First-principles data

α-quartz SiO2 (P3221), P on Si's site next to interstitial O, charge 0, spin 1/2, about C2 symmetry, nucleus: Si with 4 O at 1.61 to 1.62 Å, 3.2 Å from the atom with the most spin, mean of 2 alike by r2SCAN on HSE06 geometries -> net spin on the atom (in its Voronoi cell) -0.001 electrons
Pt-doped Cu(100) (one substitutional dopant, site 3.6 Å below the surface) by RPBE on rescaled rev-vdW-DF2 geometries (remark: the same calculation in rev-vdW-DF2 missed its lab check on pure metals) -> substitution energy (Pt taken from solid Pt, Cu returned to solid Cu) -0.60 eV, segregation energy (from the like site 5.4 Å deep, negative if this site is favored) 0.00 eV
amorphous AlN network, reaction Al-N + HCl → Al-Cl + H-N of one molecule with one Al-N bond, one representative bond of length 1.9 Å between the attacked Al (bound to 4 N) and the departing N (bound to 4 Al, at 112°, 116° and 121° to the bond) by r2SCAN+rVV10 (remark: a learned potential made the glass; other bonds change too; the molecule falls apart with no barrier; the attacked bond doesn't fully break) -> zero-point correction to the reaction energy (from the free gas and the empty glass) 0.18 eV
NaCl-type AlN with B substituting 4.17% of the cations, no applied stress, one SQS realization with cell contents Al46B2N48 by r²SCAN (remark: the same calculation in HSE06 missed its lab check) -> theoretical band gap (counting any defect levels) 4.12 eV